DFT results

| Compound | observed | Method | Result |
|---|---|---|---|
| rock-salt NiO(100) on delafossite CuCrO₂(11̄02) | - | r²SCAN+rVV10 with HSE06 band edges | VBO (NiO − CuCrO₂) -1.01 eV; CBO (NiO − CuCrO₂) 0.362 eV |
| Fm-3m NaCl(100) on Fd-3m Si(110), fit 3 | - | r²SCAN+rVV10 with HSE06 band edges | VBO (NaCl − Si) -2.39 eV; CBO (NaCl − Si) 3.18 eV |
| orthorhombic Ca₂SnO₄(010) on hexagonal MoS₂(0001) | - | r²SCAN+rVV10 with HSE06 band edges | VBO (Ca₂SnO₄ − MoS₂) -0.933 eV; CBO (Ca₂SnO₄ − MoS₂) 2.10 eV |
| rock-salt NaI(110) on tetragonal InGaSb₂(100) [zincblende (110)], fit 2 | - | r²SCAN+rVV10 with HSE06 band edges | VBO (NaI − InGaSb₂) -2.34 eV; CBO (NaI − InGaSb₂) 2.01 eV |
| P63/mmc BN(0001) on F-43m AlSb(111)B, fit 2 | - | r²SCAN+rVV10 with HSE06 band edges | VBO (BN − AlSb) -3.25 eV; CBO (BN − AlSb) 0.712 eV |
| Pm-3m BaSnO3(110) on F-43m BeSe(110) | - | r²SCAN+rVV10 with HSE06 band edges | VBO (BaSnO₃ − BeSe) -2.37 eV; CBO (BaSnO₃ − BeSe) -3.13 eV |
| cubic ZnSe(100) on β-NaN₃(011̄2) | - | r²SCAN+rVV10 with HSE06 band edges | VBO (ZnSe − NaN₃) 1.35 eV; CBO (ZnSe − NaN₃) -1.54 eV |
| α-Cr₂O₃(011̄2) on hexagonal GaN(112̄0) | - | r²SCAN+rVV10 with HSE06 band edges | VBO (Cr₂O₃ − GaN) -0.510 eV; CBO (Cr₂O₃ − GaN) 0.835 eV |
| hexagonal GaN(112̄0) on hexagonal ZnO(112̄0), fit 2 | the interface of GaN with ZnO: valence band offset 0.8 eV (GaN's edge is the higher, film, ZnO grown by plasma-enhanced MBE, XPS/UPS), conduction band offset 0.8 eV (GaN's edge is the higher, film, ZnO grown by plasma-enhanced MBE, XPS/UPS) | r²SCAN+rVV10 with HSE06 band edges | VBO (GaN − ZnO) 0.700 eV; CBO (GaN − ZnO) 1.38 eV |
| rock-salt MgO(100) on zinc-blende ZnTe(100), fit 2 | - | r²SCAN+rVV10 with HSE06 band edges | VBO (MgO − ZnTe) -2.71 eV; CBO (MgO − ZnTe) 1.95 eV |
| cubic CaS(100) on tetragonal MgAs₄(101) | - | r²SCAN+rVV10 with HSE06 band edges | VBO (CaS − MgAs₄) -1.73 eV; CBO (CaS − MgAs₄) 0.259 eV |
| tetragonal HgCdTe₂(100) [zincblende (110)] on orthorhombic GeAsSe(001) | - | r²SCAN+rVV10 with HSE06 band edges | VBO (HgCdTe₂ − GeAsSe) 0.894 eV; CBO (HgCdTe₂ − GeAsSe) -0.951 eV |